Task: estimate the r2SCAN with half a core hole result for an O atom (neighbours In at 2.08 Å (which has 5 O), In at 2.09 Å (5 O), In at 2.19 Å (5 O), In at 2.39 Å (6 O)) in amorphous indium gallium zinc oxide with an atomic ratio of In:Ga:Zn = 10:1:1 (defect-free, quenched sample 5, 1 eV broadening, energy scale calibrated to ZnO's measured peak) (remark: not checked against measurements; a learned potential made the glass).
Answer: O K-edge σ_abs at peak 1 of 3 1.21 Mb, O K-edge absorption cross section at the 2nd of 3 peaks 1.02 Mb and maximum cross-section of the 3rd of 3 peaks in the O K-edge absorption spectrum 0.51 Mb

Task: estimate the r2SCAN with a full core hole result for an O atom (neighbours Ga at 1.85 Å (which has 4 O), Zn at 1.91 Å (4 O), Zn at 1.93 Å (4 O)) in amorphous gallium zinc oxide with an atomic Ga:Zn ratio of 1:5 (defect-free, quenched sample 2, 1 eV broadening, energy scale calibrated to ZnO's measured peak) (remark: not checked against measurements; a learned potential made the glass).
Answer: O K-edge σ_abs at peak 1 of 3 1.05 Mb, O K-edge absorption cross section at the 2nd of 3 peaks 1.05 Mb and maximum cross-section of the 3rd of 3 peaks in the O K-edge absorption spectrum 0.52 Mb

Task: estimate the LAK with a full core hole on r2SCAN geometries result for an O atom (neighbours Zn at 1.92 Å (which has 4 O), Zn at 1.95 Å (4 O), Zn at 1.96 Å (4 O), Zn at 2.01 Å (4 O)) in amorphous In-Zn oxide (In:Zn = 1:2) (defect-free, quenched sample 2, 1 eV broadening, energy scale calibrated to ZnO's measured peak) (remark: not checked against measurements; a learned potential made the glass).
Answer: O K-edge σ_abs at peak 1 of 4 1.08 Mb, O K-edge absorption cross section at the 2nd of 4 peaks 0.80 Mb, maximum cross-section of the 3rd of 4 peaks in the O K-edge absorption spectrum 0.48 Mb and maximum cross-section of the 4th of 4 peaks in the O K-edge absorption spectrum 0.39 Mb

Task: estimate the LAK with a full core hole on r2SCAN geometries result for an O atom (neighbours Ga at 1.84 Å (which has 4 O), In at 2.10 Å (4 O), In at 2.14 Å (4 O); 3.48 Å from the defect) at an O vacancy (charge 0; the missing O was bonded to 3 In and 1 Zn; nearest metals In at 1.7 Å, Zn at 2.0 Å, In at 2.5 Å, In at 2.9 Å and In at 2.9 Å) in a-InGaZnO4 (low density, 5.53 g/cc) (1 eV broadening, energy scale calibrated to ZnO's measured peak) (remark: not checked against measurements; a learned potential made the glass).
Answer: O K-edge σ_abs at peak 1 of 4 0.90 Mb, O K-edge absorption cross section at the 2nd of 4 peaks 0.55 Mb, maximum cross-section of the 3rd of 4 peaks in the O K-edge absorption spectrum 0.45 Mb and maximum cross-section of the 4th of 4 peaks in the O K-edge absorption spectrum 0.35 Mb

Task: estimate the r2SCAN with half a core hole result for an O atom (neighbours Ga at 1.90 Å (which has 4 O), Zn at 1.99 Å (5 O), Ga at 2.00 Å (3 O); 2.53 Å from the defect) at an O vacancy (charge 0; the missing O was bonded to 3 Ga; nearest metals Ga at 2.2 Å, Ga at 2.3 Å, Ga at 2.3 Å, Zn at 2.8 Å and Ga at 3.1 Å) in amorphous In-Ga-Zn oxide (In:Ga:Zn = 1:4:1) (1 eV broadening, energy scale calibrated to ZnO's measured peak) (remark: not checked against measurements; a learned potential made the glass; includes a lasting rearrangement of the glass).
Answer: O K-edge σ_abs at peak 1 of 2 1.46 Mb and O K-edge absorption cross section at the 2nd of 2 peaks 0.77 Mb

Task: estimate the r2SCAN with half a core hole result for an O atom (neighbours Ga at 1.84 Å (which has 4 O), Zn at 1.91 Å (3 O), Zn at 1.92 Å (4 O); 3.41 Å from the defect) at an O vacancy (charge +2; the missing O was bonded to 1 Ga and 3 Zn; nearest metals Zn at 2.3 Å, Zn at 2.8 Å, Zn at 3.3 Å, Zn at 3.3 Å and Zn at 3.6 Å) in amorphous gallium zinc oxide with an atomic Ga:Zn ratio of 1:2 (1 eV broadening, energy scale calibrated to ZnO's measured peak) (remark: not checked against measurements; a learned potential made the glass; includes a lasting rearrangement of the glass).
Answer: O K-edge σ_abs at peak 1 of 4 1.47 Mb, O K-edge absorption cross section at the 2nd of 4 peaks 0.88 Mb, maximum cross-section of the 3rd of 4 peaks in the O K-edge absorption spectrum 0.56 Mb and maximum cross-section of the 4th of 4 peaks in the O K-edge absorption spectrum 0.62 Mb

Q: What does r2SCAN with a full core hole give for an O atom (neighbours Zn at 1.98 Å (which has 4 O), Zn at 2.00 Å (5 O), Zn at 2.08 Å (4 O), In at 2.18 Å (5 O); 2.71 Å from the defect) at an O vacancy (charge +2; the missing O was bonded to 2 In and 1 Zn; nearest metals Zn at 2.3 Å, In at 2.3 Å, In at 2.8 Å, In at 3.1 Å and In at 3.2 Å) in amorphous indium gallium zinc oxide with an atomic ratio of In:Ga:Zn = 2:1:3 (1 eV broadening, energy scale calibrated to ZnO's measured peak) (remark: not checked against measurements; a learned potential made the glass)?
A: The O K-edge σ_abs at peak 1 of 3 is 0.98 Mb, the O K-edge absorption cross section at the 2nd of 3 peaks is 0.64 Mb and the maximum cross-section of the 3rd of 3 peaks in the O K-edge absorption spectrum is 0.47 Mb.

Q: What does LAK with a full core hole on r2SCAN geometries give for an O atom (neighbours In at 2.09 Å (which has 6 O), In at 2.12 Å (6 O), In at 2.15 Å (6 O)) in amorphous indium gallium zinc oxide with an atomic ratio of In:Ga:Zn = 3:1:1 (defect-free, quenched sample 5, 1 eV broadening, energy scale calibrated to ZnO's measured peak) (remark: not checked against measurements; a learned potential made the glass)?
A: The O K-edge σ_abs at peak 1 of 2 is 1.04 Mb and the O K-edge absorption cross section at the 2nd of 2 peaks is 0.89 Mb.